Simulation summary

DFT-r2SCAN gives the Ni-S pair (Ni on Cu's site and S on Cu's site) in Cu (Fm-3m) (108-site supercell) a Ni-S distance (in the most stable configuration found) of 2.21 Å.